Calculated properties

compound  case  theory  bond length from In to the ligand's phenolic O [Å]  shortest In–O(aqua) bond length [angstrom]  longest In–OH2 bond length [angstrom]
[In(C6H5O)(H2O)5]²⁺ dissolved in water  octahedral, singlet, ligand bound by 1 phenolic O; ligand, in any protonation state: phenolate  B3LYP-D4/C-PCM with no outer waters  2.066  2.216  2.244
[In(C6H5O2)(H2O)5]²⁺ dissolved in water  octahedral, singlet, ligand bound by 1 phenolic O, protonated at phenolic O; ligand, in any protonation state: catecholate  B3LYP-D4/C-PCM with no outer waters  2.070  2.216  2.241